Simulation summary

Compound	Case	Theory	Remark	Specific resistance added to the clean boundary's [fΩ m²]	Specific resistance [fΩ m²]	Mean electron reflection probability [%]	Landauer conductance per area [×10¹⁵ S/m²]
Mo occupying Si sites at the (113) twin plane in C54 TiSi₂	1.4 solute atoms nm⁻², cell setting with a shortest and c longest	LAK + Landauer transport	the same calculation in r2SCAN missed its lab check on pure metals' clean boundaries; may not be converged	0.060	1.72	51.1	0.2960
Zn impurity in a Σ7 [-111](321) symmetric tilt boundary of FCC Ir	solute in place of Ir, solute density per area 3.62 nm⁻²	PBEsol with spin–orbit coupling + Landauer transport	the same calculation in r2SCAN missed its lab check on pure metals' clean boundaries; may not be converged	0.061	0.804	60.6	0.7531
fluorine impurity at the Σ5 (310)[001] symmetric tilt boundary in fcc aluminum	solute in place of Al, solute density per area 0.99 nm⁻²	r²SCAN + Landauer transport	this method missed its lab check on pure metals' clean boundaries; may not be converged	0.073	0.419	37.5	0.8967
W at the Σ19 (331)[1-10] symmetric tilt grain boundary in fcc Cu	substituting for Cu, 0.9 solute atoms per nm²	r²SCAN + Landauer transport	this method missed its lab check on pure metals' clean boundaries; may not be converged	0.282	0.536	38.3	0.7136
Si at the Σ9 symmetric tilt GB in fcc Rh with boundary plane (114) and tilt axis [1-10]	solute in place of Rh, solute density per area 3.26 nm⁻²	LAK + Landauer transport	the same calculation in r2SCAN missed its lab check on pure metals' clean boundaries; may not be converged	0.052	0.451	51.9	1.150
B at the Σ3 (112)[1-10] symmetric tilt grain boundary (coherent twin) in bcc W	interstitial, 1.36 solute atoms per nm²	r²SCAN + Landauer transport	this method missed its lab check on pure metals' clean boundaries; may not be converged	0.016	1.01	45.9	0.4535
Zn-decorated Σ3(110) twist GB in bcc-Mo	solute in place of Mo, solute density per area 1.19 nm⁻²	r²SCAN + Landauer transport	this method missed its lab check on pure metals' clean boundaries; may not be converged	0.103	0.863	49.9	0.5791
P substituting for Ru at the Σ7 (321)[-111] symmetric tilt grain boundary in CsCl-type RuAl	3.0 solute atoms per nm²	r²SCAN + Landauer transport	this method missed its lab check on pure metals' clean boundaries; the solute changed the boundary's structure; may not be converged	0.5	1.62	68.9	0.4253